| Crystal | Symmetry | Functional | Result |
|---|---|---|---|
| AcCdBiO | P4/nmm | r²SCAN+rVV10 | mean Bader charge (Ac) 2.11 e; mean Bader charge (Cd) 0.25 e; mean Bader charge (Bi) -0.90 e; mean Bader charge (O) -1.46 e |
| YRhPt2Ge2 | P-3m1 | r2SCAN | mean Bader charge (Y) 1.87 e; mean Bader charge (Rh) -0.19 e; mean Bader charge (Pt) -1.23 e; mean Bader charge (Ge) 0.39 e |
| Fe2Co3 | R-3m | r2SCAN | mean Bader charge (Fe) 0.22 e; mean Bader charge (Co) -0.15 e |
| Sc5PtAu2 | Pbam | r2SCAN | mean Bader charge (Sc) 1.52 e; mean Bader charge (Pt) -2.87 e; mean Bader charge (Au) -2.38 e |
| RhGeSb | P2_1/c | r2SCAN | mean Bader charge (Rh) -0.64 e; mean Bader charge (Ge) 0.32 e; mean Bader charge (Sb) 0.32 e |
| Ca6Pd2Bi | Immm | r2SCAN | mean Bader charge (Pd) -2.14 e; mean Bader charge (Bi) -2.16 e |
| TaMo2Se6 | C2/m | r²SCAN+rVV10 | mean Bader charge (Ta) 1.85 e; mean Bader charge (Mo) 1.05 e; mean Bader charge (Se) -0.66 e |
| W2RhIr9 | P4/mmm | r2SCAN | mean Bader charge (W) 1.36 e; mean Bader charge (Rh) 0.10 e; mean Bader charge (Ir) -0.31 e |
| La4N2S3 | Pnnm | r2SCAN | mean Bader charge (La) 1.87 e; mean Bader charge (N) -1.70 e; mean Bader charge (S) -1.37 e |
| čejkaite (tetrasodium uranyl tricarbonate) | Cc | r2SCAN | mean Bader charge (Na) 0.90 e; mean Bader charge (U) 3.02 e; mean Bader charge (C) 2.36 e; mean Bader charge (O) -1.25 e |
| TiTa3Fe4 | P4/mmm | r2SCAN | mean Bader charge (Ti) 1.27 e; mean Bader charge (Ta) 0.83 e; mean Bader charge (Fe) -0.94 e |
| GdZnGa | P6_3/mmc | r2SCAN | mean Bader charge (Gd) 1.45 e; mean Bader charge (Zn) -0.52 e; mean Bader charge (Ga) -0.93 e |
| Li3Ce2PaS6 | C2/m | r2SCAN | mean Bader charge (Li) 0.91 e; mean Bader charge (Ce) 1.77 e; mean Bader charge (Pa) 2.12 e; mean Bader charge (S) -1.40 e |
| C19H12N2O2 | C222_1 | r²SCAN+rVV10 | mean Bader charge (C) 0.21 e; mean Bader charge (H) 0.08 e; mean Bader charge (O) -1.20 e; mean Bader charge (N) -1.27 e |
| AgAu6Zn5 | Cmmm | r2SCAN | mean Bader charge (Ag) 0.17 e; mean Bader charge (Au) -0.56 e; mean Bader charge (Zn) 0.63 e |
| SiH4Se | Amm2 | r²SCAN+rVV10 | mean Bader charge (Si) 2.55 e; mean Bader charge (H) -0.34 e; mean Bader charge (Se) -1.21 e |
| C13H14N2O | P-1 | r²SCAN+rVV10 | mean Bader charge (C) 0.23 e; mean Bader charge (H) 0.06 e; mean Bader charge (O) -1.23 e; mean Bader charge (N) -1.28 e |
| C18H11BrCl2N2O | P-1 | r²SCAN+rVV10 | mean Bader charge (C) 0.15 e; mean Bader charge (H) 0.15 e; mean Bader charge (O) -1.16 e; mean Bader charge (N) -1.33 e; mean Bader charge (Br) -0.10 e; mean Bader charge (Cl) -0.25 e |
| Mo2Cr | P-3m1 | r2SCAN | mean Bader charge (Mo) -0.16 e; mean Bader charge (Cr) 0.33 e |
| Mg2Pt3In2 | R-3m | r2SCAN | mean Bader charge (Mg) 1.59 e; mean Bader charge (Pt) -1.56 e; mean Bader charge (In) 0.74 e |
| Tl2AgNbS4 | Fddd | r²SCAN+rVV10 | mean Bader charge (Tl) 0.65 e; mean Bader charge (Ag) 0.34 e; mean Bader charge (Nb) 1.85 e; mean Bader charge (S) -0.87 e |
| HfCrIr2 | P4/mmm | r2SCAN | mean Bader charge (Hf) 1.79 e; mean Bader charge (Cr) 0.90 e; mean Bader charge (Ir) -1.35 e |
| RbLiNpBr6 | P-31c | r²SCAN+U | mean Bader charge (Rb) 0.88 e; mean Bader charge (Li) 0.92 e; mean Bader charge (Np) 2.19 e; mean Bader charge (Br) -0.67 e |
| Na7Al(CO3)2(HCO3)2F4 | P-1 | r2SCAN | mean Bader charge (Na) 0.90 e; mean Bader charge (Al) 2.63 e; mean Bader charge (H) 0.65 e; mean Bader charge (C) 2.36 e; mean Bader charge (O) -1.34 e; mean Bader charge (F) -0.89 e |
| Hf2TaNbC4 | P2/m | r2SCAN | mean Bader charge (Hf) 2.03 e; mean Bader charge (Ta) 2.04 e; mean Bader charge (Nb) 1.88 e; mean Bader charge (C) -2.00 e |
| Cs2PtBr2F4 | I4/mmm | r²SCAN+rVV10 | mean Bader charge (Cs) 0.90 e; mean Bader charge (Pt) 1.53 e; mean Bader charge (Br) -0.36 e; mean Bader charge (F) -0.65 e |
| SrMgIn4 | Immm | r2SCAN | mean Bader charge (Sr) 1.34 e; mean Bader charge (Mg) 1.37 e; mean Bader charge (In) -0.68 e |
| NiRhSb6 | C2/m | r²SCAN+rVV10 | mean Bader charge (Ni) -0.25 e; mean Bader charge (Rh) -0.62 e; mean Bader charge (Sb) 0.15 e |
| Mg3Al5 | P6_3/mmc | r2SCAN | mean Bader charge (Mg) 1.47 e; mean Bader charge (Al) -0.88 e |
| LiSc3Pa3S8 | R-3m | r2SCAN | mean Bader charge (Li) 0.90 e; mean Bader charge (Sc) 1.71 e; mean Bader charge (Pa) 1.81 e; mean Bader charge (S) -1.43 e |
| Ba2InF8 | C2/m | r2SCAN | mean Bader charge (Ba) 1.74 e; mean Bader charge (In) 2.20 e; mean Bader charge (F) -0.71 e |
| SrAu3Sn3 | Pmmn | r2SCAN | mean Bader charge (Sr) 1.46 e; mean Bader charge (Au) -0.89 e; mean Bader charge (Sn) 0.40 e |